Calculated properties

HgCd2S2Se (I-4m2) / EV93 / reciprocal of the direction-averaged inverse hole effective mass: 0.273 m0
ScAsO4 (Pbcn) / HSE06 / reciprocal of the direction-averaged inverse hole effective mass: 4.142 m0